First-principles data

According to RPBE on r2SCAN+rVV10 geometries, one Cu atom on free-standing single-layer trigonal-prismatic (1H) MoS2 with one top-face S vacancy, at 6% biaxial tensile strain (remark: not checked against measurements; from below, a trap on the path costs more to leave) has a barrier to pass through the sheet from where it lands (from above) of 1.89 eV and a barrier to pass through the sheet from where it lands (from below) of 0.91 eV. According to r2SCAN+rVV10, one Al atom on free-standing monolayer 1H-WSe2 with a vacancy of one W and three of its Se neighbours (cut from the upper face) (remark: not checked against measurements; a trap on the path costs more to leave; from below, a trap on the path costs more to leave; leaving the opening costs more) has a barrier to pass through the sheet from where it lands (from above) of 0.05 eV and a barrier to pass through the sheet from where it lands (from below) of 1.20 eV. At the RPBE on r2SCAN+rVV10 geometries level, one Cr atom on free-standing monolayer h-BN with an isolated B vacancy, rim-substituted by 3 O atoms (remark: not checked against measurements; assumes that the spin changes freely) shows a barrier to pass through the sheet from where it lands of 2.32 eV. At the RPBE on r2SCAN+rVV10 geometries level, one Pt atom on free-standing graphene with a single C vacancy, at 4% biaxial tension (remark: not checked against measurements; leaving the opening costs more) shows a barrier to pass through the sheet from where it lands of 1.75 eV. According to HSE06+rVV10 on r2SCAN+rVV10 geometries, one Sr atom on free-standing pristine monolayer 1H-MoSe2 (remark: not checked against measurements; assumes that the spin changes freely) has a barrier to pass through the sheet from where it lands of 4.81 eV. According to HSE06+rVV10 on r2SCAN+rVV10 geometries, one Cd atom on free-standing monolayer 1T-PtSe2 with one Se vacancy in the upper face (remark: not checked against measurements; assumes that the spin changes freely) has a barrier to pass through the sheet from where it lands (from above) of 2.15 eV and a barrier to pass through the sheet from where it lands (from below) of 0.79 eV. At the r2SCAN+rVV10 level, a single Ti adatom on suspended graphene containing a divacancy with its 4 edge atoms alternately replaced by N and O (remark: not checked against measurements; leaving the opening costs more) shows a barrier to pass through the sheet from where it lands of 0.45 eV. At the RPBE on r2SCAN+rVV10 geometries level, single Rh adatom on a free-standing pristine GaSe monolayer (remark: not checked against measurements; a trap on the path costs more to leave) shows a barrier to pass through the sheet from where it lands of 0.13 eV. According to rev-vdW-DF2 on r2SCAN+rVV10 geometries, one Ru atom on free-standing pristine monolayer h-BN, at 2% biaxial tension (remark: not checked against measurements) has a barrier to pass through the sheet from where it lands of 5.03 eV. According to HSE06+rVV10 on r2SCAN+rVV10 geometries, one Cs atom on free-standing graphene with a six-atom hole (one ring) whose 6 rim atoms are replaced by O (remark: not checked against measurements; leaving the opening costs more) has a barrier to pass through the sheet from where it lands of 0.25 eV. At the HSE06+rVV10 on r2SCAN+rVV10 geometries level, one Pd atom on free-standing pristine monolayer 1H-MoSe2 (remark: not checked against measurements) shows a barrier to pass through the sheet from where it lands of 3.15 eV. According to r2SCAN+rVV10, single Hf adatom on a free-standing pristine GaSe monolayer (remark: not checked against measurements; a trap on the path costs more to leave; the highest hop lies on one face, not in the crossing; assumes that the spin changes freely) has a barrier to pass through the sheet from where it lands of 0.06 eV. At the HSE06+rVV10 on r2SCAN+rVV10 geometries level, one Pd atom on suspended single-layer 1H-WSe2 with two vertically aligned Se vacancies, one per face (remark: not checked against measurements) shows a barrier to pass through the sheet from where it lands of 3.10 eV. At the HSE06+rVV10 on r2SCAN+rVV10 geometries level, single K atom on suspended single-layer 1T-HfS2 with one V_S in the top face (remark: not checked against measurements) shows a barrier to pass through the sheet from where it lands (from above) of 4.55 eV and a barrier to pass through the sheet from where it lands (from below) of 4.42 eV. According to rev-vdW-DF2 on r2SCAN+rVV10 geometries, one Ir atom on a free-standing trigonal-prismatic (1H) WS2 monolayer missing two adjacent S atoms from its upper face (remark: not checked against measurements; the highest hop lies on one face, not in the crossing) has a barrier to pass through the sheet from where it lands (from above) of 3.90 eV and a barrier to pass through the sheet from where it lands (from below) of 1.34 eV. At the RPBE on r2SCAN+rVV10 geometries level, isolated Pd atom on a suspended pristine 1T-TiS2 monolayer (remark: not checked against measurements) shows a barrier to pass through the sheet from where it lands of 2.27 eV. At the RPBE on r2SCAN+rVV10 geometries level, one W atom on free-standing monolayer h-BN with a single B vacancy, at 2% biaxial tension (remark: not checked against measurements; assumes that the spin changes freely; leaving the opening costs more) shows a barrier to pass through the sheet from where it lands of 1.22 eV. According to RPBE on r2SCAN+rVV10 geometries, single Fe atom on freestanding GaS monolayer with one S vacancy in the top S layer (remark: not checked against measurements; a trap on the path costs more to leave; from below, a trap on the path costs more to leave; leaving the opening costs more) has a barrier to pass through the sheet from where it lands (from above) of 1.44 eV and a barrier to pass through the sheet from where it lands (from below) of 0.55 eV. At the HSE06+rVV10 on r2SCAN+rVV10 geometries level, Fe single atom on pristine 1H-phase MoS2 monolayer, free-standing (remark: not checked against measurements) shows a barrier to pass through the sheet from where it lands of 2.17 eV. At the r2SCAN+rVV10 on rev-vdW-DF2 geometries level, one Pb atom on a free-standing 1H-TaS2 sheet with an isolated Ta vacancy (remark: not checked against measurements; noisy, as this method makes the sheet falsely magnetic) shows a barrier to pass through the sheet from where it lands of 0.95 eV. According to RPBE on r2SCAN+rVV10 geometries, one Ta atom on suspended single-layer 1H-MoSe2 with two vertically aligned Se vacancies, one per face (remark: not checked against measurements; leaving the opening costs more) has a barrier to pass through the sheet from where it lands of 2.10 eV. At the HSE06+rVV10 on r2SCAN+rVV10 geometries level, one Ir adatom on defective free-standing monolayer 1T-PtSe2 (one Pt vacancy) (remark: not checked against measurements; a trap on the path costs more to leave; from below, a trap on the path costs more to leave; the highest hop lies on one face, not in the crossing; leaving the opening costs more) shows a barrier to pass through the sheet from where it lands (from above) of 0.22 eV and a barrier to pass through the sheet from where it lands (from below) of 2.12 eV. At the r2SCAN+rVV10 level, one Cu atom on free-standing monolayer 1H-WSe2 with a vacancy of one W and three of its Se neighbours (cut from the upper face) (remark: not checked against measurements; leaving the opening costs more) shows a barrier to pass through the sheet from where it lands (from above) of 0.02 eV. At the HSE06+rVV10 on r2SCAN+rVV10 geometries level, one Pb atom on free-standing pristine monolayer 1T-TiS2 (remark: not checked against measurements) shows a barrier to pass through the sheet from where it lands of 4.85 eV. At the r2SCAN+rVV10 level, one Cr atom on free-standing monolayer 1T-HfSe2 with two Se vacancies, one in each face and as close as they can be (remark: not checked against measurements; the empty opening is metastable; assumes that the spin changes freely) shows a barrier to pass through the sheet from where it lands of 1.12 eV. At the RPBE on r2SCAN+rVV10 geometries level, one Cd atom on free-standing pristine monolayer 1T-SnS2 (remark: not checked against measurements) shows a barrier to pass through the sheet from where it lands of 2.06 eV and a barrier to pass through the sheet from its deepest site of 2.82 eV. At the RPBE on r2SCAN+rVV10 geometries level, one Cr atom on free-standing pristine monolayer InSe (remark: not checked against measurements; the top is a crossing of two electronic states) shows a barrier to pass through the sheet from where it lands of 0.80 eV and a barrier to pass through the sheet from its deepest site of 0.81 eV. At the rev-vdW-DF2 on r2SCAN+rVV10 geometries level, 1T-ZrS2 monolayer, free-standing, with adjacent upper-face and lower-face S vacancies at minimum separation and one Cr atom (remark: not checked against measurements; the empty opening is metastable) shows a barrier to pass through the sheet from where it lands of 1.05 eV. At the r2SCAN+rVV10 level, single Pt atom on suspended single-layer 1T-TiS2 with one V_S in the top face (remark: not checked against measurements) shows a barrier to pass through the sheet from where it lands (from above) of 1.99 eV and a barrier to pass through the sheet from where it lands (from below) of 1.47 eV. At the rev-vdW-DF2 on r2SCAN+rVV10 geometries level, Sn adatom on free-standing single-layer 1H-MoS2 containing three empty S columns about one ring (remark: not checked against measurements; leaving the opening costs more) shows a barrier to pass through the sheet from where it lands of 2.21 eV. According to RPBE on r2SCAN+rVV10 geometries, a single Au adatom on suspended graphene containing a divacancy with its 4 edge atoms alternately replaced by N and O (remark: not checked against measurements) has a barrier to pass through the sheet from where it lands of 1.52 eV. At the rev-vdW-DF2 on r2SCAN+rVV10 geometries level, single Cu atom on suspended graphene with a hexavacancy (one C6 ring missing) whose 6 rim atoms are each saturated with one F (remark: not checked against measurements; a trap on the path costs more to leave) shows a barrier to pass through the sheet from where it lands of 1.09 eV.